Compound & Space group & System & Method & Remark & Result \\
\hline
rutile TiO2 & P42/mnm & F on O's site next to Mg on Ti's site, charge 0, spin 1/2, about C1 symmetry, nucleus: Ti with 5 O at 1.81 to 2.06 Å and 1 F at 2.09 Å, 2.06 Å from the atom with the most spin & HSE06 hybrid DFT & this charge is never the stable one & isotropic ⁴⁷Ti hyperfine coupling a 3.80 MHz; axial ⁴⁷Ti hyperfine coupling b (A∥ = a + 2b) -0.23 MHz; quadrupole coupling eQVzz/h of ⁴⁷Ti 19.5 MHz; field-gradient asymmetry η 0.32; net spin on the atom (in its Voronoi cell) -0.022 electrons; net s spin on the atom (in its PAW sphere) -0.001 electrons \\
ordered Hf$_{0.5}$Zr$_{0.5}$O$_2$ & #7 & substitutional La impurity at the Zr site neighboring a substitutional Ti impurity at the Hf site, polar orthorhombic phase, Hf and Zr in alternate (001) planes, charge -2, spin 1/2, about C1 symmetry, nucleus: Ti with 7 O at 1.92 to 2.48 Å, part of the defect and with the most spin & r²SCAN on HSE06 geometries & transition-metal guests' couplings missed their lab check; much of the isotropic part may be the PAW potential's error; the orbital term is left out, and may be large; in a test radical the isotropic part was over 25% off the all-electron value & isotropic ⁴⁷Ti hyperfine coupling a 26.9 MHz \\
hafnon (hafnium orthosilicate) & - & substitutional Ti impurity at the Hf site, charge -1, spin 1/2, about D2d symmetry, nucleus: Ti with 8 O at 2.12 to 2.27 Å, part of the defect and with the most spin & PBEsol on HSE06 geometries & transition-metal guests' couplings missed their lab check; much of the isotropic part may be the PAW potential's error; the orbital term is left out, and may be large & isotropic ⁴⁷Ti hyperfine coupling a 38.4 MHz \\
wurtzite aluminium nitride & #186 & substitutional C impurity at the N site neighboring a substitutional Ti impurity at the Al site, charge +1, spin 1/2, about C3v symmetry, nucleus: Ti with 3 N at 1.92 Å and 1 C at 1.97 Å, part of the defect, 1.97 Å from the atom with the most spin & r²SCAN on HSE06 geometries & transition-metal guests' couplings missed their lab check; much of the isotropic part may be the PAW potential's error; the orbital term is left out, and may be large; in a test radical the isotropic part was over 25% off the all-electron value & isotropic ⁴⁷Ti hyperfine coupling a -115 MHz \\
baddeleyite-type hafnium dioxide & - & substitutional Si impurity at the Hf site neighboring a substitutional Ti impurity at the Hf site, charge -1, spin 1/2, about C1 symmetry, nucleus: Ti with 7 O at 2.01 to 2.33 Å and 1 Si at 2.83 Å, part of the defect and with the most spin & r²SCAN on HSE06 geometries & transition-metal guests' couplings missed their lab check; much of the isotropic part may be the PAW potential's error; the orbital term is left out, and may be large; in a test radical the isotropic part was over 25% off the all-electron value & isotropic ⁴⁷Ti hyperfine coupling a 25.6 MHz \\
beta-Si3N4 & P63/m & B on Si's site next to Ti on Si's site, charge 0, spin 1/2, about Cs symmetry, nucleus: Ti with 4 N at 1.86 to 1.96 Å, part of the defect, 1.96 Å from the atom with the most spin & HSE06 hybrid DFT & transition-metal guests' couplings missed their lab check & isotropic ⁴⁷Ti hyperfine coupling a 6.09 MHz; axial ⁴⁷Ti hyperfine coupling b (A∥ = a + 2b) -1.13 MHz \\
tetragonal strontium titanium oxide & - & substitutional Au impurity at the Ti site, charge -2, spin 1/2, about C1 symmetry, nucleus: Ti with 6 O at 1.82 to 2.07 Å, 3.9 Å from the atom with the most spin & HSE06 hybrid DFT & hardly checked against measurements for such a metal; this charge is never the stable one; some of the distortion may be the host's own & isotropic ⁴⁷Ti hyperfine coupling a -5.47 MHz; axial ⁴⁷Ti hyperfine coupling b (A∥ = a + 2b) -1.20 MHz \\
ZB gallium(III) arsenide & - & substitutional Ti impurity at the Ga site, charge 0, spin 1/2, about D2d symmetry, nucleus: Ti with 4 As at 2.51 to 2.52 Å, part of the defect and with the most spin & DD-PBE0 on HSE06 geometries & transition-metal guests' couplings missed their lab check; much of the isotropic part may be the PAW potential's error; the orbital term is left out, and may be large & isotropic ⁴⁷Ti hyperfine coupling a 20.0 MHz \\
4H-carborundum & - & substitutional Sc impurity at the Si site neighboring a substitutional Ti impurity at the Si site, 4H polytype, charge 0, spin 1/2, on the quasi-cubic site of Si and the quasi-cubic site of Si, about C1 symmetry, nucleus: Ti with 4 C at 1.93 to 2.02 Å, part of the defect, 5.13 Å from the atom with the most spin & PBEsol on HSE06 geometries & transition-metal guests' couplings missed their lab check & isotropic ⁴⁷Ti hyperfine coupling a -0.48 MHz; axial ⁴⁷Ti hyperfine coupling b (A∥ = a + 2b) 0.04 MHz \\